Calculated properties

[PET-OMat-S (machine-learned potential)] WTiIr2Co4 (space group Amm2): E_form = -0.32 eV per atom
[PW91] Ba2BiNbO6 (space group Pmm2) (remark: doubtful: it includes the strain energy of another functional's geometry): E_form = -2.41 eV per atom
[DFT (LDA)] HfSnI8 (space group P2): E_form = -0.98 eV per atom
[SevenNet-l3i5 (machine-learned potential)] Fe5Co2Pt2Ni (space group P4/mmm) (remark: doubtful: it relaxed to a cell whose proportions differ from the given one's by over 8%): E_form = -0.12 eV per atom
[DFT (PBEsol)] HfSn2PtSe8 (space group C2/m): E_form = -0.56 eV per atom
[rev-vdW-DF2] WTa3SeTe7 (space group Pm): E_form = -0.29 eV per atom
[DFT (PBEsol)] PdPtFeMn (space group Pmmm) (remark: not the ground state; doubtful: it includes the strain energy of another functional's geometry): E_form = -0.11 eV per atom
[SCAN] CSi3 (space group P3m1) (remark: doubtful: it includes the strain energy of another functional's geometry): E_form = 0.30 eV per atom